Simulation summary

Within r2SCAN+rVV10, the band of the bend of OH bonded to Al (the higher in wavenumber of 2 such; one mode per cell) at the reacting site after the step O-H* + HfCl4 → O-HfCl3* + HCl on hydroxylated α-Al2O3(1-102), with 4.1 terminal OH and 4.1 bridging OH per nm² (1.2 nm² cell) (remark: such values missed their lab check in r2SCAN+rVV10; the product may have lower forms; less sure, as it couples to atoms that were held) is found to have a harmonic wavenumber of 780 cm-1 and a harmonic wavenumber with D in place of H of 587 cm-1.
Within LDA, a coherent, periodic (110) multilayer of perovskite-phase SrTiO3 and CaTiO3 (1 and 3 cation planes in turn, stress-free, space group Pcc2, pseudocubic axes a ≤ b) (remark: not checked against measurements; the cell is polar, so this may be a frozen ferroelectric's response; omits the quantum motion that keeps real SrTiO3 non-polar) is found to have an ionic polarization from formal charges of 23.0 μC/cm².
An O atom (bonded to 4 In at 2.18 to 2.31 Å) in amorphous In-Zn oxide (In:Zn = 5:1) (defect-free, quenched sample 4) was studied in r2SCAN with semicore states (remark: such values missed their lab check; a learned potential made the glass), where its quadrupole coupling C_Q of ¹⁷O equals -0.95 MHz.
Within r2SCAN, gallium nitride (GaN) in F-43m (shear plane (111), shear direction [11-2], remaining stresses zero) is found to have a true shear stress (at 42% shear strain) of 17.2 GPa, a true shear stress (at 45.5% shear strain) of 17.8 GPa, a true shear stress (at 49% shear strain) of 17.8 GPa and a true shear stress (at 52.5% shear strain) of 16.7 GPa.
Within r2SCAN ΔSCF on r2SCAN+rVV10 geometries, a Cl atom (in Cl3Si; bonded to Si, and to Hf of the surface; Cl-Si 2.22 Å, Cl-surface Hf 2.67 Å) of the adsorbed product of the step SiCl3* → SiCl2* + Cl* (earlier: Si2Cl6 dissociates at its bond to SiCl3; SiCl3 = trichlorosilyl) on bare (-111) surface of monoclinic HfO2 (coverage 0.76 × 10¹⁴ cm⁻²) (remark: not checked against measurements; the product may have lower forms) is found to have a core-level Cl 2p3/2 binding-energy shift (relative to Cl bonded to Si in gaseous Si2Cl6) of -1.75 eV, an initial-state part of the Cl 2p3/2 shift (relative to Cl bonded to Si in gaseous Si2Cl6) of -0.26 eV and a final-state (screening) part of the Cl 2p3/2 shift (relative to Cl bonded to Si in gaseous Si2Cl6) of -1.49 eV.
the second TS of F⁻-induced In–O bond scission in aqueous InCl2(H2O)-OIn(OH)2(H2O) (a molecular model of In2O3) (3 further explicit waters, etchant at 1 mol/L, a path on which the metal first binds the new group; at this point: In-O breaks) was studied in ωB97M-V/SMD//B3LYP-D4, where its In-O Wiberg bond order (bond to the leaving group) equals 0.06, its intrinsic atomic orbital charge on the central In equals 1.34 e and its intrinsic atomic orbital charge on the leaving O equals -0.99 e.
Within rev-vdW-DF2, an ordered monolayer of the sulfonic acid C10H5F17O3S (R-SO3H → RSO3* + ½ H2, R = 1H,1H,2H,2H-perfluorodecyl) on pristine (0001) facet of Co (grafting density 2.72 molecules/nm², 1 per simulation cell) (remark: not checked against measurements; uncertain by about 0.2 μB) is found to have a change in the ferromagnetic slab's spin moment on coating of 0.0 μB per molecule.
Within rev-vdW-DF2, CH3C(CH)O adsorbed on Al/Ru-terminated RuAl(110) (remark: this method missed its lab check) is found to have a formation energy (against CH4(g), H2O(g) and H2(g)) of 1.96 eV.
Within HSE06, a Li interstitial defect in α-germanium selenide (chemical potentials referenced to the elemental phases) (remark: a lower state may be missing; not checked against measurements) is found to have a formation energy with Fermi level in mid gap of -0.75 eV, a most stable charge with Fermi level in mid gap of 1 e and a formation energy with Fermi level at valence band top (charge +1) of -1.43 eV.
Within HSE06 (partly with r2SCAN force constants) + T-matrix and Boltzmann transport, Rh on Si's site in zinc-blende GeSi in F-43m (ordered model, neutral, 1 unpaired electron, 1e20 defects/cm³) (remark: the same calculation in r2SCAN missed its lab check; leaves out scattering by the defect's spin or reorientation; rough, as its electronic state depends on the k-points; the real, disordered material conducts heat much less well) is found to have a reduction of the lattice thermal conductivity at 300 K of 80 % and an added thermal resistivity at 300 K of 31 m K/kW.
An O atom (bonded to 3 Ga; 2.70 Å from the defect) at interstitial H (charge -1; as a hydroxyl; nearest metals Ga at 2.4 Å, Ga at 2.5 Å, Ga at 2.7 Å, Ga at 3.3 Å and Ga at 3.3 Å) in Ga2O3 in the amorphous state was studied in HSE06 on r2SCAN geometries (remark: such values missed their lab check; a learned potential made the glass; metals trap two of the electrons; includes a lasting rearrangement of the glass), where its quadrupole coupling C_Q of ¹⁷O equals 6.27 MHz.
An O vacancy (charge +2; 3.5 Å into the amorphous HfO2 from the SiO2/HfO2 interface nearest the channel's upper face; nearest its centre are O at 0.3 Å, Hf at 2.1 Å and Hf at 2.2 Å) in a stack of film of HfO2 on SiO2-covered Si(001) was studied in PBEsol on HSE06 geometries (remark: atoms' shifts narrowly missed their lab check; one small model of the interface; atoms move off their sites; the defect has rebonded away from its first site), where its initial-state Hf 4f binding-energy shift caused by the defect (one atom 3.3 Å from the defect's centre) equals 0.17 eV, its initial-state O 1s binding-energy shift caused by the defect (one atom 3.4 Å from the defect's centre) equals 0.06 eV, its initial-state O 1s binding-energy shift caused by the defect (one atom 3.5 Å from the defect's centre) equals 1.07 eV, its initial-state O 1s binding-energy shift caused by the defect (one atom 3.6 Å from the defect's centre) equals 0.41 eV and its initial-state Hf 4f binding-energy shift caused by the defect (one atom 3.7 Å from the defect's centre) equals 0.02 eV.
Within r2SCAN, an Be atom occupying an W site in amorphous WSi2 (mean value over the sites sampled) (remark: not checked against measurements; a learned potential made the glass) is found to have a substitution energy (against bulk Be and bulk W) of 1.23 eV.
Within HSE06 (relaxed in HSE06), an interstitial O2 molecule in a-InZnO with In:Zn = 1:5 (at a site beside a void where it rests at charge 0 as a triplet O2 molecule, O–Zn bonds of 2.26 Å and 2.24 Å, Fermi level at the conduction band minimum, against O2 gas) (remark: a learned potential made the glass; not checked against measurements, and a related check on crystals missed; without dispersion; one site in one model) is found to have a formation energy (charge -1) of 0.33 eV and a formation energy (charge -2) of 0.06 eV.
GaAlAs2 (P-4m2) doped with zinc to 3.4×10²⁰ cm⁻³ (3.12% of the gallium sites) (long-range-ordered alloy, regularly spaced neutral dopants, constrained to the pristine r2SCAN cell, no SO coupling) was studied in LAK on r2SCAN geometries (remark: not checked against measurements), where its Fermi level below the valence band edge (undoped host with as many holes in jellium) equals 0.120 eV.
The La-vacancy pair (La_Hf–V_O) in HZO (HfZrO4) in Pc (polar orthorhombic phase, Hf and Zr in alternate (001) planes, charge -2, spin 1/2, on the O site with 2 Hf and 1 Zr at a mean 2.11 Å, about C1 symmetry, nucleus: O with 2 Hf at 2.12 to 2.23 Å and 2 Zr at 2.17 to 2.19 Å, 2.19 Å from the atom with the most spin) was studied in r2SCAN on HSE06 geometries (remark: in a test radical the isotropic part was over 25% off the all-electron value), where its isotropic ¹⁷O hyperfine coupling a equals -8.60 MHz and its axial ¹⁷O hyperfine coupling b (A∥ = a + 2b) equals -4.41 MHz.